Crystal	System	Functional	Remark	Result
the reaction CH3CH2OH* → CH2CH2OH* + H* on Ru(0001) precovered with 5.9 CH3 per nm²	1.02 nm² cell	harmonic transition-state theory on optB88-vdW//rev-vdW-DF2	the same calculation in rev-vdW-DF2 missed its lab check on clean surfaces' barriers	lg(k_fwd/s⁻¹) at 200 °C 3.9; lg(k_fwd/s⁻¹) at 300 °C 5.3; lg(k_fwd/s⁻¹) at 400 °C 6.3; log10 of the backward rate constant in site⁻¹ s⁻¹ at 300 °C and unit coverages 4.7; log10 of the reactive sticking probability at 300 °C, assuming no blocking by the layer -5.7
SiH3Br(ads) → SiH2Br(ads) + H(ads) on HfSi(210) (Si termination, b < c < a setting)	-	harmonic transition-state theory on optB88-vdW//rev-vdW-DF2	the same calculation in rev-vdW-DF2 missed its lab check on barriers; it probably has a faster way to split	lg(k_fwd/s⁻¹) at 200 °C 10.3; lg(k_fwd/s⁻¹) at 300 °C 10.8; lg(k_fwd/s⁻¹) at 400 °C 11.2; log10 of the backward rate constant in site⁻¹ s⁻¹ at 300 °C and unit coverages 10.4; log10 of the reactive uptake coefficient per gas-surface collision at T = 300 °C 0.0
cleavage of one H atom from adsorbed CH3CHCH2 to form CH3CHCH* and H* on the Sc/Si termination of ScSi(010) (axes chosen so that c < a < b)	-	harmonic transition-state theory on RPBE//rev-vdW-DF2	-	lg(k_fwd/s⁻¹) at 200 °C 7.1; lg(k_fwd/s⁻¹) at 300 °C 8.2; lg(k_fwd/s⁻¹) at 400 °C 9.1; log10 of the backward rate constant in site⁻¹ s⁻¹ at 300 °C and unit coverages 5.2; log10 of the reactive uptake coefficient per gas-surface collision at T = 300 °C -8.7
reaction Al(C2H5)3* → Al(C2H5)2* + C2H5* on Al/Sc-terminated Al3Sc(111) precovered with 2.5 Me-amd per nm²	2.03 nm² cell, Me-amd: N,N'-dimethylacetamidinate	harmonic transition-state theory on RPBE//rev-vdW-DF2	the layer rearranges into a higher form than its reference, and a lower one may exist; may be too fast, as any rise to the separated fragments isn't counted; the reactant is unbound in this method, so this means little	lg(k_fwd/s⁻¹) at 200 °C 6.3; lg(k_fwd/s⁻¹) at 300 °C 7.5; lg(k_fwd/s⁻¹) at 400 °C 8.3